First-principles data

a 5-layer stack of WS2 in AbA CaC AcA CaC AcA stacking (stacking written from the bottom layer up, anion sites capitalized) was studied in rev-vdW-DF2 with spin-orbit coupling (remark: not checked against measurements), where its energy of the conduction band bottom at 0.53 of the Γ-to-K line with the top-side vacuum level set to zero equals -4.363 eV, its fraction of the CBM state localized on layer 1 from the bottom equals 9 %, its fraction of the CBM state localized on layer 2 from the bottom equals 32 %, its fraction of the CBM state localized on layer 3 from the bottom equals 21 %, its fraction of the CBM state localized on layer 4 from the bottom equals 32 % and its fraction of the CBM state localized on layer 5 from the bottom equals 6 %.
Within r²SCAN+rVV10, a 5-layer stack of WSe2 in AbA BcB AbA BcB CbC stacking (stacking written from the bottom layer up, anion sites capitalized) (remark: not checked against measurements) is found to have an energy of the conduction band bottom at 0.53 of the Γ-to-K line with the top-side vacuum level set to zero of -3.838 eV, a fraction of the CBM state localized on layer 1 from the bottom of 8 %, a fraction of the CBM state localized on layer 2 from the bottom of 20 %, a fraction of the CBM state localized on layer 3 from the bottom of 37 %, a fraction of the CBM state localized on layer 4 from the bottom of 25 % and a fraction of the CBM state localized on layer 5 from the bottom of 10 %.